Simulation summary

CsLiGeF6 (space group P312); PET-MAD-S 1.6 (machine-learned potential); second-order elastic constant C44 14.21 GPa; Voigt-Reuss-Hill Poisson ratio ν_VRH 0.302; isotropic aggregate VP 3.611 km s⁻¹; aggregate shear-wave velocity VS 1.925 km s⁻¹; Debye temperature (elastic) 250.8 K
ZnGeN2 (space group I-42d); PET-MAD-S 1.6 (machine-learned potential); second-order elastic constant C44 150.5 GPa; Voigt-Reuss-Hill Poisson ratio ν_VRH 0.261; isotropic aggregate VP 7.196 km s⁻¹; aggregate shear-wave velocity VS 4.092 km s⁻¹; Debye temperature (elastic) 603.3 K